First-principles data

indium orthovanadate-V by mBJ -> hole effective mass mh* harmonically averaged over directions 1.602 mₑ
ZrMo2O8 (zirconium(IV) molybdate) (C2/m), -1.6% uniaxial strain along [001] by r2SCAN+D3(BJ) -> hole effective mass mh* harmonically averaged over directions 2.226 mₑ, E(ε) − E(0) 0.446 meV per atom, stress along the uniaxial loading direction (positive for tension) -0.297 GPa